* Zr2TiFe4As4 [Pm]: r²SCAN largest spin magnetic moment in an atom-centered sphere 2.62 μ_B
* NiCu5Cl12 [C2/m]: r2SCAN+U+rVV10 largest spin magnetic moment in an atom-centered sphere 1.66 μ_B
* RbLiU2S5 [I4/mcm]: r²SCAN largest spin magnetic moment in an atom-centered sphere 1.87 μ_B, total energy of the lowest non-AM ordering minus that of the lowest AM ordering -7.0 meV per magnetic atom
* quadruple perovskite SrCu3Fe4O12 [Im-3]: r2SCAN+U largest spin magnetic moment in an atom-centered sphere 3.85 μ_B, total energy of the lowest non-AM ordering minus that of the lowest AM ordering -2.5 meV per magnetic atom